Simulation summary

| Formula | System | Functional | Remark | E_FS^seg, bulk RhAl interstitial site to RhAl fracture surface (negative if bound) [eV] |
|---|---|---|---|---|
| interstitial C at the coincidence interface of RhAl(110) with O-terminated α-quartz SiO₂(0001) | one solute per 1.25 nm² of interface, lattice-matched at 10:6 surface cells with a 0° twist, mismatch strain of 0.9% and -1.1% taken up by SiO₂ | DFT-r2SCAN | not checked against measurements; an idealized interface, with no sites tried inside the SiO2; the partner has distorted; the conductor would break within itself first; the fracture surfaces are metastable; the bare oxygen-rich face may have a lower form | -3.82 |